Q: What does r2SCAN+rVV10 give for C24H30B2N2O2 (P-1)?
A: The gap slope with pressure is 11.9 meV/GPa, the calculated gap slope with log volume is -0.14 eV, the calculated least direct gap slope with log volume is -0.14 eV and the hydrostatic bulk modulus is 12.0 GPa.

Q: What does r2SCAN give for Ir<sub>3</sub>Nb<sub>2</sub>Zr<sub>3</sub> (P6<sub>3</sub>/mcm, No. 193)?
A: The interband ε2 (3 eV) is 19 and the interband ε2 (5 eV) is 13.